Calculated properties

## Li4Zn3 in P6/mmm
hybrid DFT (HSE06) results
density of states within about 0.2 eV of the Fermi level: 0.261 states/eV per atom